DFT results

Task: estimate the PBEsol on r²SCAN geometries result for an interstitial Cu atom in phosphosilicate glass with P/Si ratio 1/8 (charge state q = +1, arithmetic mean over cells) (remark: not checked against measurements; the glass is a bond-switching model).
Answer: barrier to migrate 10 Å from its lowest site 1.06 eV